We ran hybrid DFT (HSE06) on Bi4MgO9 in P2/c and found that its average volume per atom is 14.3 Å^3/atom.